{"compound": "BiGaO3", "space_group": "Pc", "method": "r2SCAN", "remark": "without LO-TO splitting", "top zone-centre optical mode [cm⁻¹]": 821}
{"compound": "LiScS2", "space_group": "R-3m", "method": "r2SCAN", "remark": "without LO-TO splitting", "top zone-centre optical mode [cm⁻¹]": 371}